Calculated properties

Calculations on substitutional Sc on a top-layer Ti site of the Si/Ti-terminated C54 TiSi2(131) surface (a < b < c setting) with r2SCAN+rVV10 on rescaled rev-vdW-DF2 geometries (remark: the same calculation in rev-vdW-DF2 missed its lab check on pure metals) yield an E_sub (Sc replacing Ti, solid Sc and Ti as references) of -0.48 eV and a segregation energy relative to the equivalent site 4.6 Å below the surface (negative if this site is favored) of -1.29 eV.
With BEEF-vdW on rescaled rev-vdW-DF2 geometries, we obtain for Pd at one Ti site 0.2 Å deep in the TiN(100) slab (remark: the same calculation in rev-vdW-DF2 missed its lab check on pure metals) an E_sub (Pd replacing Ti, solid Pd and Ti as references) of 4.46 eV and a segregation energy relative to the equivalent site 4.2 Å below the surface (negative if this site is favored) of -1.59 eV.
Calculations on C_Ti in TiSi(210) (Si/Ti-terminated, site depth 3.1 Å) (unit-cell axes b < c < a, C not retained on the lattice site) with RPBE on rescaled rev-vdW-DF2 geometries (remark: the same calculation in rev-vdW-DF2 missed its lab check on pure metals) yield a substitution energy of C for Ti (C referenced to gas-phase CH4 minus 2 H2, Ti to solid Ti) of 5.57 eV and a segregation energy relative to the equivalent site 5.1 Å below the surface (negative if this site is favored) of -0.33 eV.
With r2SCAN+rVV10 on rescaled rev-vdW-DF2 geometries, we obtain for Nb_Ni in NiAl(100) (Al-terminated, site depth 4.3 Å) (remark: the same calculation in rev-vdW-DF2 missed its lab check on pure metals; the clean slab may be magnetic) a Nb-on-Ni substitutional formation energy E_form with chemical potentials from the elemental solids (Ni ferromagnetic) of 2.79 eV.